| Formula | Symmetry | System | Method | Distance from the Ir atom to its nearest neighbour, S (charge +1) [Å] | Displacement of the Ir atom from the lattice site (charge +1) [Å] | Distance from the Ir atom to its nearest neighbour, S (charge 0) [Å] | Displacement of the Ir atom from the lattice site (charge 0) [Å] | Distance from the Ir atom to its nearest neighbour, S (charge -1) [Å] | Displacement of the Ir atom from the lattice site (charge -1) [Å] |
|---|---|---|---|---|---|---|---|---|---|
| molybdenite (MoS2) | P6_3/mmc | Ir_Mo | HSE06 | 2.32 | 0.28 | 2.33 | 0.28 | 2.27 | 0.58 |